BaPdAs [P-6m2] was studied in RPBE + Boltzmann transport with electron-phonon scattering (remark: the same calculation in r2SCAN missed its lab check on Hall coefficients for a constant mean free path; without dispersion, so weakly bound layers or chains may lie too far apart; so anisotropic that a polycrystal's value can lie far from the mean), where its low-field Hall coefficient R_0 for H ∥ a at T = 295 K equals 4.71 ×10⁻¹⁰ m³/C, its normal Hall coefficient at 295 K in a weak magnetic field parallel to c (negative for n-type conduction) equals 5.70 ×10⁻¹⁰ m³/C, its directional mean of the ordinary Hall coefficient for ω_cτ ≪ 1 at 295 K (R_H < 0 for electrons) equals 5.04 ×10⁻¹⁰ m³/C and its lattice-scattering-limited Hall mobility at 295 K based on averages over directions equals 14 cm² V⁻¹ s⁻¹.

Within RPBE + Boltzmann transport with electron-phonon scattering, Ag2ScAl [Fm-3m] (remark: the same calculation in r2SCAN missed its lab check on Hall coefficients for a constant mean free path) is found to have a weak-field ordinary Hall coefficient at 295 K of 0.710 ×10⁻¹⁰ m³/C and a Hall mobility limited by electron-phonon scattering at T = 295 K of 3.6 cm² V⁻¹ s⁻¹.

TaNi₂TeSe [Pnma] (DFT-r2SCAN optimised structure, b_0 < a_0 < c_0) was studied in PBEsol + Boltzmann transport with a constant relaxation time (remark: the same calculation in r2SCAN missed its lab check on Hall coefficients for a constant mean free path; without dispersion, so weakly bound layers or chains may lie too far apart; a component's sign depends on the scattering that is assumed; so anisotropic that a polycrystal's value can lie far from the mean; numerically unsure, as it hardly conducts in one direction), where its low-field Hall coefficient R_0 for H ∥ a at T = 295 K equals -0.742 ×10⁻¹⁰ m³/C, its ordinary low-field Hall coefficient R_H for B ∥ b at 295 K (negative for electrons) equals 0.045 ×10⁻¹⁰ m³/C, its normal Hall coefficient at 295 K in a weak magnetic field parallel to c (negative for n-type conduction) equals 6.32 ×10⁻¹⁰ m³/C and its directional mean of the ordinary Hall coefficient for ω_cτ ≪ 1 at 295 K (R_H < 0 for electrons) equals 1.87 ×10⁻¹⁰ m³/C.

Within PBEsol + Boltzmann transport with a constant mean free path, ThCr2Si2-type SrPd₂Sb₂ [I4/mmm] (r2SCAN-relaxed structure) (remark: the same calculation in r2SCAN missed its lab check) is found to have a low-field Hall coefficient R_0 for H ∥ a at T = 295 K of 1.54 ×10⁻¹⁰ m³/C, a normal Hall coefficient at 295 K in a weak magnetic field parallel to c (negative for n-type conduction) of -1.00 ×10⁻¹⁰ m³/C and a directional mean of the ordinary Hall coefficient for ω_cτ ≪ 1 at 295 K (R_H < 0 for electrons) of 0.693 ×10⁻¹⁰ m³/C.

Within r²SCAN + Boltzmann transport with a constant mean free path, Laves phase CsBi2 [Fd-3m] (r2SCAN structure) (remark: this method missed its lab check; without dispersion, so weakly bound layers or chains may lie too far apart; the bands' parts of the mean Hall coefficient nearly cancel, so unequal scattering could change even its sign) is found to have a weak-field ordinary Hall coefficient at 295 K of -0.423 ×10⁻¹⁰ m³/C.

Pt2Mo-type VNi₂ (lattice parameters a < b < c) was studied in PBEsol + Boltzmann transport with electron-phonon scattering (remark: the same calculation in r2SCAN missed its lab check on Hall coefficients for a constant mean free path; so anisotropic that a polycrystal's value can lie far from the mean), where its low-field Hall coefficient R_0 for H ∥ a at T = 295 K equals 1.31 ×10⁻¹⁰ m³/C, its ordinary low-field Hall coefficient R_H for B ∥ b at 295 K (negative for electrons) equals 0.422 ×10⁻¹⁰ m³/C, its normal Hall coefficient at 295 K in a weak magnetic field parallel to c (negative for n-type conduction) equals 1.59 ×10⁻¹⁰ m³/C, its directional mean of the ordinary Hall coefficient for ω_cτ ≪ 1 at 295 K (R_H < 0 for electrons) equals 1.11 ×10⁻¹⁰ m³/C and its lattice-scattering-limited Hall mobility at 295 K based on averages over directions equals 8.1 cm² V⁻¹ s⁻¹.

CaPt₂Ge₂ [P4/nmm] (r2SCAN-relaxed structure) was studied in r²SCAN + Boltzmann transport with a constant mean free path (remark: this method missed its lab check; the mean Hall coefficient's sign depends on the scattering that is assumed; the bands' parts of the mean Hall coefficient nearly cancel, so unequal scattering could change even its sign; so anisotropic that a polycrystal's value can lie far from the mean), where its low-field Hall coefficient R_0 for H ∥ a at T = 295 K equals 0.732 ×10⁻¹⁰ m³/C, its normal Hall coefficient at 295 K in a weak magnetic field parallel to c (negative for n-type conduction) equals -0.053 ×10⁻¹⁰ m³/C and its directional mean of the ordinary Hall coefficient for ω_cτ ≪ 1 at 295 K (R_H < 0 for electrons) equals 0.470 ×10⁻¹⁰ m³/C.

ZrNi₂Si₂ [I4/mmm] was studied in r²SCAN + Boltzmann transport with electron-phonon scattering (remark: this method missed its lab check on Hall coefficients for a constant mean free path), where its low-field Hall coefficient R_0 for H ∥ a at T = 295 K equals 0.986 ×10⁻¹⁰ m³/C, its normal Hall coefficient at 295 K in a weak magnetic field parallel to c (negative for n-type conduction) equals 0.426 ×10⁻¹⁰ m³/C, its directional mean of the ordinary Hall coefficient for ω_cτ ≪ 1 at 295 K (R_H < 0 for electrons) equals 0.800 ×10⁻¹⁰ m³/C and its lattice-scattering-limited Hall mobility at 295 K based on averages over directions equals 6.5 cm² V⁻¹ s⁻¹.

Y₃Rh₂Si₃ [Cmcm] (r²SCAN geometry, a < b < c setting) was studied in HSE06 + Boltzmann transport with a constant relaxation time (remark: the same calculation in r2SCAN missed its lab check on Hall coefficients for a constant mean free path; the mean Hall coefficient's sign depends on the scattering that is assumed), where its low-field Hall coefficient R_0 for H ∥ a at T = 295 K equals -1.81 ×10⁻¹⁰ m³/C, its ordinary low-field Hall coefficient R_H for B ∥ b at 295 K (negative for electrons) equals 0.269 ×10⁻¹⁰ m³/C, its normal Hall coefficient at 295 K in a weak magnetic field parallel to c (negative for n-type conduction) equals 2.40 ×10⁻¹⁰ m³/C and its directional mean of the ordinary Hall coefficient for ω_cτ ≪ 1 at 295 K (R_H < 0 for electrons) equals 0.288 ×10⁻¹⁰ m³/C.

Within PBEsol + Boltzmann transport with a constant mean free path, Cs₂AgAuCl₆ [Fm-3m] (r2SCAN-relaxed structure) (remark: the same calculation in r2SCAN missed its lab check; without dispersion, so weakly bound layers or chains may lie too far apart; the mean Hall coefficient's sign depends on the scattering that is assumed) is found to have a weak-field ordinary Hall coefficient at 295 K of -4.11 ×10⁻¹⁰ m³/C.

Zr2InC MAX phase [P63/mmc] (r2SCAN structure) was studied in r²SCAN+SOC + Boltzmann transport with a constant mean free path (remark: the same calculation in r2SCAN missed its lab check; the mean Hall coefficient's sign depends on the scattering that is assumed; so anisotropic that a polycrystal's value can lie far from the mean), where its low-field Hall coefficient R_0 for H ∥ a at T = 295 K equals -0.442 ×10⁻¹⁰ m³/C, its normal Hall coefficient at 295 K in a weak magnetic field parallel to c (negative for n-type conduction) equals 4.29 ×10⁻¹⁰ m³/C and its directional mean of the ordinary Hall coefficient for ω_cτ ≪ 1 at 295 K (R_H < 0 for electrons) equals 1.14 ×10⁻¹⁰ m³/C.

YCI [C2/m] (DFT-r2SCAN optimised structure, b_0 < a_0 < c_0) was studied in r²SCAN + Boltzmann transport with a constant mean free path (remark: this method missed its lab check; without dispersion, so weakly bound layers or chains may lie too far apart; so anisotropic that a polycrystal's value can lie far from the mean; numerically unsure, as it hardly conducts in one direction), where its directional mean of the ordinary Hall coefficient for ω_cτ ≪ 1 at 295 K (R_H < 0 for electrons) equals 20.0 ×10⁻¹⁰ m³/C.

Within RPBE + Boltzmann transport with electron-phonon scattering, TiN (remark: the same calculation in r2SCAN missed its lab check on Hall coefficients for a constant mean free path) is found to have a weak-field ordinary Hall coefficient at 295 K of -0.968 ×10⁻¹⁰ m³/C and a Hall mobility limited by electron-phonon scattering at T = 295 K of 5.4 cm² V⁻¹ s⁻¹.

beta-LuAlB₄ (relaxed using the r2SCAN functional, c the shortest axis and b the longest) was studied in r²SCAN+SOC + Boltzmann transport with a constant relaxation time (remark: the same calculation in r2SCAN missed its lab check on Hall coefficients for a constant mean free path; so anisotropic that a polycrystal's value can lie far from the mean), where its low-field Hall coefficient R_0 for H ∥ a at T = 295 K equals -0.932 ×10⁻¹⁰ m³/C, its ordinary low-field Hall coefficient R_H for B ∥ b at 295 K (negative for electrons) equals 2.65 ×10⁻¹⁰ m³/C, its normal Hall coefficient at 295 K in a weak magnetic field parallel to c (negative for n-type conduction) equals -6.05 ×10⁻¹⁰ m³/C and its directional mean of the ordinary Hall coefficient for ω_cτ ≪ 1 at 295 K (R_H < 0 for electrons) equals -1.44 ×10⁻¹⁰ m³/C.

AuBe [P2₁3] (r2SCAN-relaxed structure) was studied in r²SCAN + Boltzmann transport with a constant mean free path (remark: this method missed its lab check; the mean Hall coefficient's sign depends on the scattering that is assumed), where its weak-field ordinary Hall coefficient at 295 K equals 4.62 ×10⁻¹⁰ m³/C.

rock salt ZrN [Fm-3m] was studied in r²SCAN + Boltzmann transport with electron-phonon scattering (remark: this method missed its lab check on Hall coefficients for a constant mean free path; the phonons aren't converged), where its weak-field ordinary Hall coefficient at 295 K equals -1.38 ×10⁻¹⁰ m³/C and its Hall mobility limited by electron-phonon scattering at T = 295 K equals 9.7 cm² V⁻¹ s⁻¹.

Within PBEsol + Boltzmann transport with a constant mean free path, Ti3B4 [Immm] (r2SCAN structure, axes a < b < c) (remark: the same calculation in r2SCAN missed its lab check; so anisotropic that a polycrystal's value can lie far from the mean) is found to have a low-field Hall coefficient R_0 for H ∥ a at T = 295 K of 2.79 ×10⁻¹⁰ m³/C, an ordinary low-field Hall coefficient R_H for B ∥ b at 295 K (negative for electrons) of 0.890 ×10⁻¹⁰ m³/C, a normal Hall coefficient at 295 K in a weak magnetic field parallel to c (negative for n-type conduction) of -0.343 ×10⁻¹⁰ m³/C and a directional mean of the ordinary Hall coefficient for ω_cτ ≪ 1 at 295 K (R_H < 0 for electrons) of 1.11 ×10⁻¹⁰ m³/C.

LuNi₂Al₃ [P6/mmm] (r2SCAN-relaxed structure) was studied in HSE06 + Boltzmann transport with a constant mean free path (remark: the same calculation in r2SCAN missed its lab check; the mean Hall coefficient's sign depends on the scattering that is assumed), where its low-field Hall coefficient R_0 for H ∥ a at T = 295 K equals 1.20 ×10⁻¹⁰ m³/C, its normal Hall coefficient at 295 K in a weak magnetic field parallel to c (negative for n-type conduction) equals -11.8 ×10⁻¹⁰ m³/C and its directional mean of the ordinary Hall coefficient for ω_cτ ≪ 1 at 295 K (R_H < 0 for electrons) equals -3.13 ×10⁻¹⁰ m³/C.

C15 LaOs₂ (r2SCAN-relaxed structure) was studied in LAK + Boltzmann transport with a constant mean free path (remark: the same calculation in r2SCAN missed its lab check), where its weak-field ordinary Hall coefficient at 295 K equals 2.38 ×10⁻¹⁰ m³/C.

Within HSE06 + Boltzmann transport with a constant mean free path, Rh4Pb5 [Fmmm] (r2SCAN structure, axes a < b < c) (remark: the same calculation in r2SCAN missed its lab check; a component's sign depends on the scattering that is assumed) is found to have a low-field Hall coefficient R_0 for H ∥ a at T = 295 K of 6.18 ×10⁻¹⁰ m³/C, an ordinary low-field Hall coefficient R_H for B ∥ b at 295 K (negative for electrons) of -0.861 ×10⁻¹⁰ m³/C, a normal Hall coefficient at 295 K in a weak magnetic field parallel to c (negative for n-type conduction) of 4.05 ×10⁻¹⁰ m³/C and a directional mean of the ordinary Hall coefficient for ω_cτ ≪ 1 at 295 K (R_H < 0 for electrons) of 3.12 ×10⁻¹⁰ m³/C.

parkerite (Ni₃Bi₂S₂) (r²SCAN geometry, cell setting with c < b < a) was studied in r²SCAN + Boltzmann transport with a constant mean free path (remark: this method missed its lab check; the bands' parts of the mean Hall coefficient nearly cancel, so unequal scattering could change even its sign), where its directional mean of the ordinary Hall coefficient for ω_cτ ≪ 1 at 295 K (R_H < 0 for electrons) equals 1.15 ×10⁻¹⁰ m³/C.

LiAuSn [P6₃/mmc] (r2SCAN-relaxed structure) was studied in PBEsol + Boltzmann transport with a constant mean free path (remark: the same calculation in r2SCAN missed its lab check), where its low-field Hall coefficient R_0 for H ∥ a at T = 295 K equals 1.04 ×10⁻¹⁰ m³/C, its normal Hall coefficient at 295 K in a weak magnetic field parallel to c (negative for n-type conduction) equals 3.11 ×10⁻¹⁰ m³/C and its directional mean of the ordinary Hall coefficient for ω_cτ ≪ 1 at 295 K (R_H < 0 for electrons) equals 1.73 ×10⁻¹⁰ m³/C.

BaRh₂Si₂ [P2₁/c] (r2SCAN-relaxed structure, b < c < a) was studied in r²SCAN + Boltzmann transport with a constant relaxation time (remark: this method missed its lab check on Hall coefficients for a constant mean free path; the mean Hall coefficient's sign depends on the scattering that is assumed; so anisotropic that a polycrystal's value can lie far from the mean), where its directional mean of the ordinary Hall coefficient for ω_cτ ≪ 1 at 295 K (R_H < 0 for electrons) equals -1.63 ×10⁻¹⁰ m³/C.

Within r²SCAN + Boltzmann transport with a constant mean free path, BaIrIn₂ [Cmcm] (r2SCAN-optimized geometry with lattice parameters a < c < b) (remark: this method missed its lab check; a component's sign depends on the scattering that is assumed; so anisotropic that a polycrystal's value can lie far from the mean) is found to have a low-field Hall coefficient R_0 for H ∥ a at T = 295 K of -0.434 ×10⁻¹⁰ m³/C, an ordinary low-field Hall coefficient R_H for B ∥ b at 295 K (negative for electrons) of 1.85 ×10⁻¹⁰ m³/C, a normal Hall coefficient at 295 K in a weak magnetic field parallel to c (negative for n-type conduction) of 3.88 ×10⁻¹⁰ m³/C and a directional mean of the ordinary Hall coefficient for ω_cτ ≪ 1 at 295 K (R_H < 0 for electrons) of 1.77 ×10⁻¹⁰ m³/C.

Zr₃O [R32] (r2SCAN-relaxed structure) was studied in r²SCAN + Boltzmann transport with a constant mean free path (remark: this method missed its lab check; the bands' parts of the mean Hall coefficient nearly cancel, so unequal scattering could change even its sign; so anisotropic that a polycrystal's value can lie far from the mean), where its low-field Hall coefficient R_0 for H ∥ a at T = 295 K equals -5.20 ×10⁻¹⁰ m³/C, its normal Hall coefficient at 295 K in a weak magnetic field parallel to c (negative for n-type conduction) equals 2.37 ×10⁻¹⁰ m³/C and its directional mean of the ordinary Hall coefficient for ω_cτ ≪ 1 at 295 K (R_H < 0 for electrons) equals -2.68 ×10⁻¹⁰ m³/C.

La₄B₄Cl₅ [C2/m] (r2SCAN-relaxed structure, b < c < a) was studied in HSE06 + Boltzmann transport with a constant mean free path (remark: the same calculation in r2SCAN missed its lab check; may not be converged; so anisotropic that a polycrystal's value can lie far from the mean; numerically unsure, as it hardly conducts in one direction), where its directional mean of the ordinary Hall coefficient for ω_cτ ≪ 1 at 295 K (R_H < 0 for electrons) equals 143 ×10⁻¹⁰ m³/C.

La7Pd3 [P63mc] (r2SCAN structure) was studied in r²SCAN + Boltzmann transport with a constant mean free path (remark: this method missed its lab check; the bands' parts of the mean Hall coefficient nearly cancel, so unequal scattering could change even its sign), where its low-field Hall coefficient R_0 for H ∥ a at T = 295 K equals 2.37 ×10⁻¹⁰ m³/C, its normal Hall coefficient at 295 K in a weak magnetic field parallel to c (negative for n-type conduction) equals -14.8 ×10⁻¹⁰ m³/C and its directional mean of the ordinary Hall coefficient for ω_cτ ≪ 1 at 295 K (R_H < 0 for electrons) equals -3.36 ×10⁻¹⁰ m³/C.

Y₃Cu₄Si₄ [Immm] (r²SCAN geometry, a < b < c setting) was studied in r²SCAN+SOC + Boltzmann transport with a constant mean free path (remark: the same calculation in r2SCAN missed its lab check; so anisotropic that a polycrystal's value can lie far from the mean), where its low-field Hall coefficient R_0 for H ∥ a at T = 295 K equals 4.43 ×10⁻¹⁰ m³/C, its ordinary low-field Hall coefficient R_H for B ∥ b at 295 K (negative for electrons) equals 7.28 ×10⁻¹⁰ m³/C, its normal Hall coefficient at 295 K in a weak magnetic field parallel to c (negative for n-type conduction) equals 12.4 ×10⁻¹⁰ m³/C and its directional mean of the ordinary Hall coefficient for ω_cτ ≪ 1 at 295 K (R_H < 0 for electrons) equals 8.05 ×10⁻¹⁰ m³/C.

Within PBEsol + Boltzmann transport with a constant mean free path, CaRu₂As₂ [I4/mmm] (r2SCAN-relaxed structure) (remark: the same calculation in r2SCAN missed its lab check) is found to have a low-field Hall coefficient R_0 for H ∥ a at T = 295 K of 2.35 ×10⁻¹⁰ m³/C, a normal Hall coefficient at 295 K in a weak magnetic field parallel to c (negative for n-type conduction) of -4.35 ×10⁻¹⁰ m³/C and a directional mean of the ordinary Hall coefficient for ω_cτ ≪ 1 at 295 K (R_H < 0 for electrons) of 0.116 ×10⁻¹⁰ m³/C.

B2 TiRh [Pm-3m] (r2SCAN-relaxed structure) was studied in LAK + Boltzmann transport with a constant mean free path (remark: the same calculation in r2SCAN missed its lab check; the lattice has imaginary phonons at 295 K in one or more functionals), where its weak-field ordinary Hall coefficient at 295 K equals -0.916 ×10⁻¹⁰ m³/C.

MoAl12 [Im-3] (r2SCAN structure) was studied in r²SCAN + Boltzmann transport with a constant relaxation time (remark: this method missed its lab check on Hall coefficients for a constant mean free path), where its weak-field ordinary Hall coefficient at 295 K equals -5.24 ×10⁻¹⁰ m³/C.

Within HSE06 + Boltzmann transport with a constant mean free path, ScPtIn [P-62m] (r2SCAN-relaxed structure) (remark: the same calculation in r2SCAN missed its lab check; so anisotropic that a polycrystal's value can lie far from the mean) is found to have a low-field Hall coefficient R_0 for H ∥ a at T = 295 K of 0.252 ×10⁻¹⁰ m³/C, a normal Hall coefficient at 295 K in a weak magnetic field parallel to c (negative for n-type conduction) of 9.90 ×10⁻¹⁰ m³/C and a directional mean of the ordinary Hall coefficient for ω_cτ ≪ 1 at 295 K (R_H < 0 for electrons) of 3.47 ×10⁻¹⁰ m³/C.